First-principles data

formula; case; functional; remark; average bond length of 2-fold coordinated F at the surface with the lower vacuum level [Å]; ⟨q_Bader⟩ of F bound to 2 cations at the lower-E_vac surface [e]; average bond length of 2-fold coordinated O at the surface with the lower vacuum level [Å]; ⟨q_Bader⟩ of O bound to 2 cations at the lower-E_vac surface [e]
a free-standing (001) film of 8 cation layers cut from tetragonal (P42/nmc) Hf0.5Zr0.5O2; indexed on a 3.6 × 3.6 × 5.2 Å cell, Hf and Zr in alternate planes, with 2 × (O replaced by 2 F) on each face per 26 Å² cell; r2SCAN+rVV10; "not checked against measurements; it may have no barrier to the lower form; only metastable"; 2.10; -0.74; 1.93; -1.15